Simulation summary

* Si vacancy on Si-terminated fluorite NiSi2(111), ideal cut, lowest-energy termination: r²SCAN (remark: this method missed its lab check on pure metals' adatoms; this ideal face wouldn't be stable in equilibrium) E_m 1.08 eV
* Ru(10-15): cyclo[CH(O)CH2CH2CHCHCH]* → cyclo[CH(O)CH2CHCHCHCH]* + H*: rev-vdW-DF2 (remark: this method missed its lab check) E_TS − E_IS, with the adsorbed reactant as initial state 0.21 eV
* amorphous InGaZnO4 of low density (5.53 g/cm³), O atom (bonded to 2 Ga and 1 Zn; 3.45 Å from the defect) at interstitial H (charge +1; as a hydroxyl; nearest metals Zn at 2.5 Å, Ga at 2.5 Å, Zn at 2.5 Å, Ga at 2.7 Å and Zn at 3.0 Å): HSE06 on r2SCAN geometries (remark: such values missed their lab check; a learned potential made the glass) ¹⁷O quadrupolar coupling constant C_Q 5.60 MHz
* non-crystalline In-Zn oxide of metal composition In:Zn = 2:1, O atom (bonded to 4 In; 4.00 Å from the defect) at interstitial H (charge -1; as a hydroxyl; nearest metals In at 2.6 Å, Zn at 2.7 Å, In at 2.7 Å, In at 2.7 Å and Zn at 2.8 Å): LAK on r2SCAN geometries (remark: such values missed their lab check; a learned potential made the glass; it may ionize in a larger cell; metals trap two of the electrons, and in HSE06 such forms are almost never as stable as charge +1) ¹⁷O quadrupolar coupling constant C_Q -2.10 MHz
* homogeneous gas reaction in which PtCl2(CO)2 oxidatively adds SiH2Cl2 to afford PtH(SiHCl2)Cl2(CO)2: ωB97X-D3(BJ) internuclear distance R(Si-H) of the ruptured bond in the reaction product 2.80 Å, Mayer's bond order for the ruptured silicon-hydrogen bond in the reaction product 0.04, newly formed Pt–Si bond distance in the product 2.33 Å, Pt-Si Mayer BO (bond formed, product) 0.77, newly formed Pt–H bond distance in the product 1.56 Å, Pt-H Mayer BO (bond formed, product) 0.79
* amorphous 2:1:1 indium-gallium-zinc oxide, Ga atom (bonded to 4 O at 1.83 to 1.88 Å), defect-free, quenched sample 2: LAK on r2SCAN geometries (remark: such values missed their lab check; a learned potential made the glass) gallium-71 quadrupolar coupling C_Q 11.1 MHz
* elementary step CH2OH* + * → CH2* + OH* on Co(0001): RPBE//rev-vdW-DF2 E_TS − E_IS, with the adsorbed reactant as initial state 0.58 eV
* the reaction Mo(cyclo[CCHCHCHCH])(Cp)* → Mo(Cp)* + cyclo[CCHCHCHCH]* on Mo(111): rev-vdW-DF2 (remark: this method puts whole depositions too far uphill) surface reaction energy ΔE, each adsorbate in its own cell -0.47 eV
* reaction Rh(acac)(CO)* → Rh(acac)* + CO* on Rh(111), acac: acetylacetonate: harmonic transition-state theory on r2SCAN+rVV10//rev-vdW-DF2 (remark: the same calculation in rev-vdW-DF2 missed its lab check on barriers; the slab's lower magnetic state isn't used) log10(k_1/s⁻¹), forward step, T = 200 °C 7.3, log10(k_1/s⁻¹), forward step, T = 300 °C 8.4, log10(k_1/s⁻¹), forward step, T = 400 °C 9.1, log10 of the reverse reaction rate per site in s⁻¹ at unit coverages and 300 °C 12.4
* model native oxide of Cu: Cu2O(100), bridging OH coverage 5.6 per nm², reaction HfCpCl3 → Hf(C5H5)Cl2* + Cl* (with one of the surface's OH pulled off it and onto the Hf, so that the unit has no bond to the surface; HfCpCl3 = trichloro(cyclopentadienyl)hafnium), 1.43 nm² cell, gas at 10 Pa: transition-state theory on r2SCAN+rVV10 (remark: this method missed its lab check on sticking probabilities; a product has no bond to the surface, and might desorb; an approximate top, which may be no true saddle; includes a rearrangement of the surface; the product can fall back, so it assumes a further step that takes 1 s; with estimated vibrations) common logarithm of the net per-site reaction rate in s⁻¹ at 150 °C, competition from other reactions ignored 0.1, common logarithm of the net per-site reaction rate in s⁻¹ at 250 °C, competition from other reactions ignored -0.7, common logarithm of the net per-site reaction rate in s⁻¹ at 350 °C, competition from other reactions ignored -2.7, common logarithm of the net per-site reaction rate in s⁻¹ at 450 °C, competition from other reactions ignored -4.2
* O diffusion into the Ni/Si-terminated NiSi(111) surface, axes b < a < c, 1.3 O atoms/nm², from its most stable site on the surface to that up to 2.15 Å deep: BEEF-vdW + harmonic transition-state theory on rescaled rev-vdW-DF2 geometries and vibrations (remark: not checked against measurements; rough, as the saddle is mainly a motion of other atoms; the saddle leads to a state with a displaced host atom) log₁₀(k/s⁻¹) at 200 °C -26.1, log₁₀(k/s⁻¹) at 300 °C -19.3, log₁₀(k/s⁻¹) at 400 °C -14.5
* a-SiO2 with CH3 bonded to surface Si at 4.1 groups/nm², Hf atom (in a molecule with no bond to the surface; bonded to 3 N and 5 C) of intact adsorbed HfCp(NMe2)3, coverage 0.69 per nm²: r2SCAN on r2SCAN+rVV10 geometries (remark: one small patch, and a learned potential made the glass) Bader charge on Hf in the ground state 2.28 e, Hf Bader charge (core-hole state, incl. hole charge) 2.23 e, number of electrons gained by the adsorbate on core-hole formation from Bader analysis, which overestimates the charge transfer 0.05
* W self-diffusion along the Σ19 (116)[1-10] symmetric tilt grain boundary in bcc W: RPBE (remark: the same calculation in r2SCAN missed its lab check; may depend on the cell's width) activation energy in the easiest direction minus the bulk value -3.24 eV
* a-HfO2 (6.7 OH/nm²), reaction O-[C3H9Si]* + HfCl4 → O-HfCl3* + [C3H9Si]Cl at a full inhibitor layer of (dimethylamino)trimethylsilane (bound by SiMe3(NMe2) + H* → SiC3H9* + C2H7N; 2.5 per nm²), 1.19 nm² cell, gas at 10 Pa: transition-state theory on rev-vdW-DF2//r2SCAN+rVV10 (remark: not checked against measurements; one patch of a glass that a learned potential made; with estimated vibrations) log10[k(250 °C)/s⁻¹] for the adsorbed precursor state reacting 3.2
* gas-phase reaction W2O2Cl8 → 2 WOCl4: ωB97M-V//PBE0-D3(BJ) (remark: not checked against measurements) heat of dissociation at 298 K 43.3 kJ/mol
* clean (100) surface of TiN, inhibitor layer of 1-hexyne (bound by BuCCH → C6H9* + ½ H2), 1.78 nm² cell: rev-vdW-DF2//r2SCAN+rVV10 (remark: r2SCAN+rVV10 missed its lab check on layers' densities and losses; its electronic state is in doubt; the full layer is unfavourable at 200 °C and 100 Pa) coverage at saturation, defined by site exhaustion or by further molecules gaining over 0.5 eV less than the first 5.6 molecules per nm²